Calculated properties

BEEF-vdW gives cubic Cu3AsS4 [P-43m] (under biaxial strain of -2.4% in the (001) plane, other dimensions fixed) a density of states N(E) averaged over approximately EF ± 0.2 eV of 0.333 states/eV per atom, an energy difference ΔE with respect to the unstrained lattice of 10.87 meV/atom and an average in-plane normal stress (+ tensile, − compressive) of -3.896 GPa.